Simulation summary

Task: estimate the r²SCAN result for B₂InLuO₆ in R3̄, no. 148.
Answer: mean Bader atomic volume of lutetium 11.8 Å³, mean Bader atomic volume of indium 11.4 Å³, mean Bader atomic volume of boron 1.5 Å³ and mean Bader atomic volume of oxygen 13.8 Å³

Q: What does r²SCAN+U give for NiO₆Sr₂Ti in Fm3̄m, no. 225?
A: The mean Bader atomic volume of strontium is 14.8 Å³, the mean Bader atomic volume of nickel is 6.5 Å³, the mean Bader atomic volume of titanium is 6.7 Å³ and the mean Bader atomic volume of oxygen is 11.5 Å³.

Q: What does r²SCAN+rVV10 give for C₁₄H₁₆N₂S₄ in C2/c, no. 15?
A: The mean Bader atomic volume of carbon is 9.2 Å³, the mean Bader atomic volume of hydrogen is 6.1 Å³, the mean Bader atomic volume of nitrogen is 15.6 Å³ and the mean Bader atomic volume of sulfur is 26.3 Å³.

Q: What does r²SCAN give for CaNiSi₂ in P6₃/mmc, no. 194?
A: The mean Bader atomic volume of calcium is 14.1 Å³, the mean Bader atomic volume of nickel is 16.3 Å³ and the mean Bader atomic volume of silicon is 19.3 Å³.

Task: estimate the r²SCAN result for Bi₂La₄O₉ in P1, no. 1.
Answer: mean Bader atomic volume of lanthanum 21.0 Å³, mean Bader atomic volume of bismuth 27.2 Å³ and mean Bader atomic volume of oxygen 17.5 Å³

Q: What does r²SCAN give for B₄HfNb₃ in Pmm2, no. 25?
A: The mean Bader atomic volume of hafnium is 12.6 Å³, the mean Bader atomic volume of niobium is 13.5 Å³ and the mean Bader atomic volume of boron is 10.2 Å³.

Task: estimate the r²SCAN result for Pd₄PtTi₅ in P4/mmm, no. 123.
Answer: mean Bader atomic volume of titanium 10.6 Å³, mean Bader atomic volume of palladium 20.0 Å³ and mean Bader atomic volume of platinum 21.1 Å³

Q: What does r²SCAN give for CoNi₂PdTe₆ in R3, no. 146?
A: The mean Bader atomic volume of nickel is 12.8 Å³, the mean Bader atomic volume of cobalt is 12.5 Å³, the mean Bader atomic volume of palladium is 18.4 Å³ and the mean Bader atomic volume of tellurium is 27.6 Å³.

Task: estimate the r²SCAN result for CrMg₂Pt₉ in P4/mmm, no. 123.
Answer: mean Bader atomic volume of magnesium 4.9 Å³, mean Bader atomic volume of chromium 9.3 Å³ and mean Bader atomic volume of platinum 17.9 Å³

Task: estimate the r²SCAN result for B₄ErNi in Pbam, no. 55.
Answer: mean Bader atomic volume of erbium 12.6 Å³, mean Bader atomic volume of nickel 10.0 Å³ and mean Bader atomic volume of boron 8.5 Å³

Q: What does r²SCAN+U give for FeO₄U in Pca2₁, no. 29?
A: The mean Bader atomic volume of iron is 9.2 Å³, the mean Bader atomic volume of uranium is 14.5 Å³ and the mean Bader atomic volume of oxygen is 13.2 Å³.

Q: What does r²SCAN+U give for Y2CoPtO6 in P21/c?
A: The mean Bader atomic volume of yttrium is 12.0 Å³, the mean Bader atomic volume of cobalt is 8.7 Å³, the mean Bader atomic volume of platinum is 12.3 Å³ and the mean Bader atomic volume of oxygen is 11.8 Å³.